Simulation summary

CaCoO₃ (space group Imma) / r²SCAN / largest atom-resolved magnetic moment 1.94 μ_B / μ_0M_s 0.56 T / spin polarization ratio at the Fermi energy (absolute value) 39 % / energy of the lowest non-ferromagnetic order relative to the ferromagnetic state 27 meV per magnetic atom
Y₅Zn₂Bi (space group I4/mcm) / r²SCAN / spin polarization P of the electric current (P < 0 for minority spin) 8 % / lowest Drude plasma frequency in any crystal direction 1.67 eV / intraband plasma frequency maximised over crystal directions 1.90 eV / ρ_0λ 39.8 10⁻¹⁶ Ω m² / ρ × λ (best axis) 35.7 10⁻¹⁶ Ω m² / ρλ figure of merit along the least favorable axis 42.2 10⁻¹⁶ Ω m²
TiO2 (space group Fd-3m) / r²SCAN / ΔE_f -3.19 eV/atom [measured: TiO2 (phase not stated): formation enthalpy -944.7 kJ/mol (298 K)]
Al₂GeSe (space group Pmc2₁) / r2SCAN+rVV10 / density 3.63 g cm⁻³ / decomposition energy ΔE_d (compound minus competing phases) 32 meV/atom / atomisation energy per atom 3.97 eV/atom
Na3Cu3SeS2 (space group Pmmn) / r2SCAN+rVV10 / calculated Kane parameter E_p for the transition across the lowest direct bandgap 2.33 eV
La₂WO₆ (space group P31c), (101̄3) facet / r²SCAN (remark: perhaps lowered by a distortion) / surface energy σ 1.34 J/m2
Ag₃Cu₈AuO₆ (space group C2/m), (101̄) facet / r2SCAN+U (remark: may be polar) / surface energy σ 0.60 J/m2
Ni₃H₂Se (space group P4/nmm) / linear response in r2SCAN / electron-phonon coupling constant λ (r2SCAN) 0.45
K₂TlSb (space group Fm3̄m) / r2SCAN+rVV10 / G-modulus 12 GPa / Young's modulus 31 GPa
CaMgS₂ (space group R3̄m) / r²SCAN / ΔE_f -2.04 eV/atom
Li₄WO₅ (space group I4) / r2SCAN+U / G-modulus 63 GPa / Young's modulus 148 GPa
ordered Sn₀.₇₅Ge₀.₂₅ (space group Pmc2₁), temperature: 300, bands: hse06 / Boltzmann transport with scattering in proportion to the density of states (r2SCAN's bands fitted to HSE06's, with spin-orbit coupling) / Seebeck coefficient α (no doping, 300 K, 1/τ ∝ DOS) -62 uV/K